Calculated properties

We ran AM05 on Sn8AuSb (space group C222) (+2.25% biaxial strain in the (001) plane, other dimensions held) and found that its mean density of states in a window of roughly ±0.2 eV centred on E_F is 0.480 states/eV per atom.
When Ti2ZrNbSi4 (space group Pmmm) (+2.4% uniaxial strain along [001]) is calculated with DFT (PBE), the mean density of states in a window of roughly ±0.2 eV centred on E_F is 0.507 states/eV per atom.
We ran WC on Sn2Au3Ag3 (space group Pm) and found that its mean density of states in a window of roughly ±0.2 eV centred on E_F is 0.276 states/eV per atom.
When PbSi3Ge4 (space group Pmm2) is calculated with DFT (PBEsol) (remark: doubtful), the mean density of states in a window of roughly ±0.2 eV centred on E_F is 0.067 states/eV per atom.
When WMoGe2Si2 (space group Amm2) (+1% biaxial strain in the (001) plane) is calculated with DFT (r2SCAN) (remark: doubtful), the mean density of states in a window of roughly ±0.2 eV centred on E_F is 0.100 states/eV per atom.
We ran DFT (PBE) on Ta2HfV2C5 (space group Immm) (-0.8% biaxial strain in the (010) plane) (remark: doubtful: the k-mesh, or the interpolation on it, may be too coarse) and found that its mean density of states in a window of roughly ±0.2 eV centred on E_F is 0.372 states/eV per atom.
When rock-salt TiN (space group Fm-3m) is calculated with SCAN, the mean density of states in a window of roughly ±0.2 eV centred on E_F is 0.404 states/eV per atom.
We ran PBE+D3(BJ) on CuInSSe (space group R3m) and found that its mean density of states in a window of roughly ±0.2 eV centred on E_F is 0.461 states/eV per atom and its average Fermi velocity is 4.251 10⁵ m/s.